{"formula": "3-atom W cluster on hydroxylated monoclinic HfO₂(-111), with 2.3 terminal OH and 2.3 bridging OH per nm²", "case": "most stable structure that is 3D or stands on the surface", "xc": "r2SCAN+rVV10", "minimum W-W interatomic distance in the cluster [angstrom]": 2.22, "d_min to surface O [angstrom]": 2.09, "Bader charge transfer from the cluster to the support (positive when the cluster loses electrons) [e]": 0.67, "net Hirshfeld spin moment of the cluster [μB]": 0.0, "adhesion energy relative to the free cluster frozen in its supported geometry (positive = bound) [eV]": 5.01}